Computed values

Within LDA on rescaled PBEsol geometries, the close-packed B-type step (triangular microfacet) on the (111) surface of nickel disilicide (NiSi₂) (fluorite structure, unreconstructed, terrace ending in a whole Si-Ni-Si layer, one layer high, from the vicinal (110) surface with terraces 4.4 Å wide, lowest-energy edge termination in PBEsol at midway chemical potentials, whose least coordinated atom is Ni with 6 neighbours, stoichiometric) (remark: such dipoles came out smaller than the few measured ones) is found to have a step dipole moment per period (positive if it lowers the work function) of -0.062 D. Within RPBE on rescaled PBEsol geometries, the step along [011] on the Al-terminated (100) surface of ruthenium aluminide (RuAl) in Pm3̄m (unreconstructed, one layer high, from the vicinal (2 -1 1) surface with terraces 4.2 Å wide, second lowest-energy edge termination in PBEsol at midway chemical potentials, whose least coordinated atom is Al with 4 neighbours, with 1 more Al atom per period than the crystal and its terraces would have) (remark: such dipoles came out smaller than the few measured ones) is found to have a step dipole moment per period (positive if it lowers the work function) of -0.529 D. Within LDA on rescaled PBEsol geometries, the surface step with line direction [001] on the (110) plane of copper (Cu) in Fm3̄m (unreconstructed, one layer high, from the vicinal (210) surface with terraces 3.8 Å wide) (remark: such dipoles came out smaller than the few measured ones) is found to have a step dipole moment per period (positive if it lowers the work function) of 0.029 D.